First-principles data

| crystal | space group | system | method | remark | result |
|---|---|---|---|---|---|
| rhombohedral GaPd₆ | #148 | - | GFN1-xTB (tight binding) | - | mean atomic volume 15.3 Å3/atom |
| wurtzite ZnTe | P63mc | +3% biaxial strain in the (11-20) plane | HSE06 | - | out-of-plane strain normal to (112̄0) -1.877 % |
| tetragonal Mg₂Mo₄NiRh₅ | #139 | +2% biaxial (001) strain at constant perpendicular cell length | r2SCAN | doubtful | E_strained − E_unstrained 16.22 meV atom⁻¹ |
| VWMoPd | I4mm | - | r²SCAN+SOC | doubtful: it includes the strain energy of another functional's geometry | formation energy -0.03 eV/atom |